Within DFT (PBEsol), RbCoBiCl₆ (P312, #149) is found to have a maximum local spin moment of 2.461 Bohr magnetons, a single-crystal elastic constant C11 of 35.19 GPa, a single-crystal elastic constant C12 of 19.60 GPa, a single-crystal elastic constant C13 of 11.36 GPa, a single-crystal elastic constant C33 of 14.95 GPa and a single-crystal elastic constant C44 of -14.08 GPa.

Within hybrid DFT (HSE06), Y₃IrO₇ (Cmcm, #63) is found to have a maximum local spin moment of 1.062 Bohr magnetons.